Fe2ZnSi (P4/mmm), +4.5% uniaxial strain along [001], other dimensions held | LDA | calculated electronic band gap: 0.00 eV
H₂CdF₄ (C2/m) | optB88-vdW | average electron effective mass: 0.50 m_0
Zr₃PO (R3̄) | SevenNet-0 (machine-learned potential) | volume per atom: 16.8 Å3/atom
Pd2Si (P-62m), +1.5% uniaxial strain along [11-20] | r2SCAN | density of states within about 0.2 eV of the Fermi energy: 0.198 states/eV per atom | strain energy: 0.807 meV per atom | σ_uniaxial (tensile > 0): 1.289 GPa
Bi₄PbSnBe₂ (I4̄), at the lattice parameters of Be₂SnPbSb₄ | PBEsol | calculated electronic band gap: 0.00 eV
AlNiTi₆ (Pm3̄), (001)-plane biaxial strain: -1% | MEAM (force field) | volume per atom: 16.0 Å3/atom
Sb2Ga3P4As (R3m) | rSCAN | density of states within about 0.2 eV of the Fermi energy: 0.310 states/eV per atom
GaSrBa₂O (P4/mmm) | HSE06 | lowest optical-branch frequency at the BZ center (negative for an imaginary mode): 48.50 1/cm
PtCo₅TaTi (Pmm2) | HSE06 | θD from the mean sound velocity: 519.7 K
AlGaZnS₄ (I4̄), (001)-plane biaxial strain: -2.4% | HSE06@PBE | calculated lowest direct band-gap energy E_dir: 4.029 eV
HgCdBe₂Se₄ (I4̄2m) | PET-OMAD-S (machine-learned potential) | G_Hill: 26.41 GPa | Young's modulus (Voigt–Reuss–Hill average): 69.38 GPa | elastic tensor component C11: 80.85 GPa | elastic tensor component C12: 47.31 GPa | elastic tensor component C13: 52.41 GPa | elastic tensor component C33: 95.74 GPa
GaNi₄La₂Si₃ (P4̄m2) | r2SCAN | formation energy: -0.75 eV/atom
Ti3Pd2PtGe2Si (Amm2) | LDA | volume per atom: 14.6 Å3/atom
C₈H₇ClO₂Ru (P1̄) | rVV10 | B0: 11 GPa
InNi₂Co (I4̄m2) | SevenNet-l3i5 (machine-learned potential) (remark: doubtful: it relaxed to a cell whose proportions differ from the given one's by over 8%) | lowest optical-branch frequency at the BZ center (negative for an imaginary mode): 116.5 1/cm
FeWV₆ (Amm2) | PBEsol | unit-cell edge length a: 4.163 Å | length of lattice vector b: 5.923 Å | c: 8.317 Å | crystal density: 8.832 g/cc | mean nearest-neighbor separation: 2.534 Å
SnNiLaSi (Cmcm) | PBEsol | density of states within about 0.2 eV of the Fermi energy: 0.404 states/eV per atom
Ag₂KRbCl₆ (P1̄), under 2 GPa | PBEsol | calculated electronic band gap: 0.00 eV
VO2 (C2/m), on the lattice of MnO2 | HISS | highest spin magnetic moment among all atomic sites: 0.867 μB
CuSn₆Te₂ (P6̄2m) | SG4 | density of states within about 0.2 eV of the Fermi energy: 0.477 states/eV per atom
NbAlLu₂O₇ (Cm), (001) plane strained biaxially by +1.6%, remaining dimensions unchanged | PBEsol | calculated electronic band gap: 4.03 eV
TaSn₂VTe₇Se (Pm) | rev-vdW-DF2 | density of states within about 0.4 eV of the Fermi energy: 0.546 states/eV per atom
alpha-TeVO₄, (100)-plane biaxial strain: +0.5% | HSEsol | calculated electronic band gap: 2.41 eV
Na₂CaI₄ (C2/m) | WC (remark: doubtful: it includes the strain energy of another functional's geometry) | formation energy: -1.55 eV/atom